Calculated properties

According to PBEsol + transition-state theory with r2SCAN vibrations, Mo₃Al₈ in C2/m (0.2 at.% Al-rich, unit cell with β = 101°) (remark: the same calculation in r2SCAN missed its lab check on diffusion in compounds; a lower path may exist) has an activation energy for net-transport (not tracer) diffusion of Mo along the b axis at 300 °C of 3.96 eV, a base-10 logarithm of the net-transport diffusion coefficient of molybdenum along [010], as distinct from its tracer value, in cm²/s at 100 °C of -55.7, a base-10 logarithm of the net-transport diffusion coefficient of molybdenum along [010], as distinct from its tracer value, in cm²/s at 300 °C of -37.0 and a base-10 logarithm of the net-transport diffusion coefficient of molybdenum along [010], as distinct from its tracer value, in cm²/s at 400 °C of -31.9.
According to RPBE + transition-state theory with r2SCAN vibrations, AlMo₃ in Pm3̄n (0.2 at.% Mo-rich) (remark: the same calculation in r2SCAN missed its lab check on diffusion in compounds; a lower path may exist) has a diffusion activation energy Q of Mo for net transport, not tracer diffusion, at 300 °C of 4.69 eV, a log10 of the mass-transport (non-tracer) diffusion coefficient of Mo in cm²/s at 100 °C of -63.3, a log10 of the mass-transport (non-tracer) diffusion coefficient of Mo in cm²/s at 300 °C of -41.2 and a log10 of the mass-transport (non-tracer) diffusion coefficient of Mo in cm²/s at 400 °C of -35.1.
At the RPBE + transition-state theory with r2SCAN vibrations level, pentamolybdenum trisilicide (Mo₅Si₃) in I4/mcm (0.2 at.% Si-rich) (remark: the same calculation in r2SCAN missed its lab check on diffusion in compounds; a lower path may exist) shows an activation energy for net-transport (non-tracer) diffusion of Mo along the c axis at 300 °C of 2.36 eV, a log₁₀(Dc / cm² s⁻¹) for net Mo transport at 100 °C (non-tracer) of -34.9, a log₁₀(Dc / cm² s⁻¹) for net Mo transport at 300 °C (non-tracer) of -23.7 and a log₁₀(Dc / cm² s⁻¹) for net Mo transport at 400 °C (non-tracer) of -20.7.
According to RPBE + transition-state theory with r2SCAN vibrations, molybdenum (Mo) in Im3̄m (remark: the same calculation in r2SCAN missed its lab check on diffusion in compounds, but not in pure metals) has a diffusion activation energy Q of Mo for net transport, not tracer diffusion, at 300 °C of 3.98 eV, a log10 of the mass-transport (non-tracer) diffusion coefficient of Mo in cm²/s at 100 °C of -55.1, a log10 of the mass-transport (non-tracer) diffusion coefficient of Mo in cm²/s at 300 °C of -36.4 and a log10 of the mass-transport (non-tracer) diffusion coefficient of Mo in cm²/s at 400 °C of -31.2.
According to r2SCAN + transition-state theory with r2SCAN vibrations, MoAl₅ in R3̄c (0.2 at.% Al-rich) (remark: this method missed its lab check on diffusion in compounds; uses lower magnetic states in which it wasn't relaxed; a lower path may exist) has an activation energy for net-transport (non-tracer) diffusion of Mo along the c axis at 300 °C of 4.85 eV, a log₁₀(Dc / cm² s⁻¹) for net Mo transport at 100 °C (non-tracer) of -67.6, a log₁₀(Dc / cm² s⁻¹) for net Mo transport at 300 °C (non-tracer) of -44.8, a log₁₀(Dc / cm² s⁻¹) for net Mo transport at 400 °C (non-tracer) of -38.5, a D0,c(Mo), net-transport diffusivity, not tracer of 0.006 cm²/s and an activation volume of the non-tracer, net-transport diffusivity of Mo in the [001] direction of 1.06 atomic volumes.